DFT results

Q: What does WC give for an isolated sheet of HfZrO3Te (remark: doubtful)?
A: The electron affinity is 4.14 eV.

Q: What does r2SCAN+D3(BJ)-ATM give for RbO3Br (space group R3m)?
A: The volume is 17.6 Å³/atom.

Q: What does GGA-PBE give for the Vac_Ga^× defect in ordered Ga0.5Al0.5Ni (space group Fm-3m, cubic) (32-atom cell)?
A: The density of states within about 0.4 eV of the Fermi level is 0.495 states/eV per atom.

Task: estimate the BLYP result for the (010) surface of TiTaSi4 (space group Amm2) (3.5 Å film) (remark: doubtful: it includes the strain energy of another functional's geometry).
Answer: surface energy 1.38 J/m2